DFT results

Within r2SCAN, a neutral Hf monovacancy in ordered Hf0.5Ti0.5NbSi2 (space group R3m) (32 atoms/cell) is found to have a mean outward shift of the defect site's first shell of neighbours of -0.138 Å and a largest shift of a host atom of 0.152 Å.
The (100) surface of Sc2GaN3 (space group Cmc21) (5.4 Å thick film) was studied in PBEsol, where its ionization potential equals 3.16 eV.
MoReS2Te2 (space group Imm2) was studied in LAK, where its density of states within about 0.4 eV of the Fermi level equals 0.389 states/eV per atom.
Within r2SCAN, MoCoSi (space group F-43m) is found to have a density of states within about 0.2 eV of the Fermi level of 1.033 states/eV per atom, a mean Fermi velocity of 1.917 10⁵ m/s, a spin polarisation near the Fermi level of 86.72 % and a largest spin moment on one atom of 0.505 μB.
YInAlN3 (space group Cm) was studied in PBE, where its electron effective mass equals 0.34 m_e.
Within PBE, the (001) surface of marcasite-type cobalt ditelluride (9.8 Å thick film) is found to have a magnetic moment of 0.03 μB/atom.
Within r2SCAN, the (110) surface of CsCl-type PdCu (12.8 Å thick film) (remark: doubtful: it includes the strain energy of another functional's geometry) is found to have a surface energy of 1.62 J/m2.
Within LDA, Ga6BiPO14 (space group R3m) (remark: doubtful: it includes the strain energy of another functional's geometry) is found to have a formation energy of -1.85 eV/atom.